Simulation summary

Formula, Symmetry, Case, Method, Remark, Result
orthorhombic Al3 Co1 Ir2 Rh3 Ti3, Imm2, -, r²SCAN, -, density 9.794 g/cc; mean nearest-neighbor separation 2.589 angstrom; unit-cell parameter a 4.102 angstrom; lattice constant b 12.30 angstrom; lattice parameter c 6.560 angstrom; average distance between Ir and its 12 nearest neighbours 2.732 angstrom
Hf2Zr3N5, I4/mmm, -, r2SCAN+SOC, doubtful: it includes the strain energy of another functional's geometry, enthalpy of formation -1.92 eV per atom
PdPtAs4, P21/c, -, optB88-vdW, doubtful: it includes the strain energy of another functional's geometry, enthalpy of formation -0.28 eV per atom
tetragonal As1 Au1 Zr4, P4/mcc, "(101) surface plane, slab thickness = 4.2 Å", PBEsol, -, surface formation energy 1.67 J/m²